Simulation summary

CrSn2 [P6_222], +1.5% (0001) biaxial strain, out-of-plane dimension fixed; r²SCAN+SOC; magnetization M 1.07 μB per atom
Pb2Ti4O9F2 [C2/m], +2% equibiaxial strain in (010); optB88-vdW; electron band mass 1.54 m0
MgGa2O4 [Pnma]; SevenNet-0 (machine-learned potential); formation energy per atom -2.06 eV/atom
TaPd12 [Im-3]; PBEsol (remark: without LO-TO splitting); highest Γ-point phonon frequency 227 cm^-1
YInC3N6 [Cm]; PET-OMAD-S (machine-learned potential); formation energy per atom -0.39 eV/atom
Mo2Ni [I4/mcm], -0.8% equibiaxial strain in (001); SOGGA; electronic DOS in a window of about ±0.2 eV centered on the Fermi energy 1.034 states/eV per atom; energy relative to the unstrained structure 2.520 meV atom⁻¹; mean in-plane stress σ_∥ (positive = tensile) -3.541 GPa
Y2ScZn6Al6 [Fmmm]; PBEsol; atomic volume 17.5 A^3/atom
CoAg2Cu [P4/mmm]; r²SCAN; bulk modulus B 128 GPa
Y3Ta2N5O2 [I4/mmm]; PBEsol; calculated E_g^dir 0.345 eV
AgCu2Al [Pm], -1.2% uniaxial strain along [010]; PBEsol; atomic volume 13.6 A^3/atom
Y2MnS4 [Cmc2_1], ferromagnetic (001) planes stacked antiferromagnetically; TM; maximum local spin moment 4.278 Bohr magnetons
Rb2TeBr2Cl2I2 [C2/m], ε = -4.5% along [010], all other strain components zero; PBEsol; orientationally averaged effective hole mass (harmonic average) 0.963 m0; energy relative to the unstrained structure 5.574 meV atom⁻¹; tension-positive uniaxial stress -0.975 GPa
CoPdCu [Imm2]; MACE-MPA-0 (machine-learned potential); G_Hill 62.14 GPa; Hill Young's modulus E_H 164.2 GPa; Poisson's ratio from the Hill-averaged bulk and shear moduli 0.321; longitudinal wave speed c_L in a polycrystal 4.921 km s⁻¹; v_t (polycrystal) 2.525 km s⁻¹; Debye temperature (elastic) 358.1 K
Yb2O2S [P-3m1]; HSE06 (remark: 4f levels left out); calculated E_g^dir 4.233 eV; orientationally averaged effective hole mass (harmonic average) 0.821 m0
BaInO3 [Pm-3m]; LDA; formation energy per atom -2.15 eV/atom
Mn3Sn [P6_3/mmc]; LDA; magnetization M 1.04 μB per atom
Mg3La2O6 [R3m]; PBEsol (remark: without LO-TO splitting); highest Γ-point phonon frequency 703 cm^-1
ordered Y2Se0.5Te2.5 [C2/m], +2.4% (010) biaxial strain, out-of-plane dimension fixed; PBEsol; calculated energy band gap 0.00 eV
SnNb2O6 [C2/c], -1.2% uniaxial strain along [100]; PET-MAD-S 1.6 (machine-learned potential); energy relative to the unstrained structure 0.728 meV atom⁻¹; tension-positive uniaxial stress -1.505 GPa
Hf3VN [Pm-3m]; WC; atomic volume 16.7 A^3/atom
C24H18N6 [P-1], +1.2% biaxial strain in the (010) plane; rVV10; energy relative to the unstrained structure 0.134 meV atom⁻¹; mean in-plane stress σ_∥ (positive = tensile) 0.183 GPa
Cd2BiPS6 [Cmc21]; PBEsol; electron band mass 0.61 m0
Bi3SbO2S4 [Cm], under 4.5 GPa pressure; PBEsol; atomic volume 19.9 A^3/atom
CaLaGdCu6 [P6/mmm]; HSE06; calculated energy band gap 0.00 eV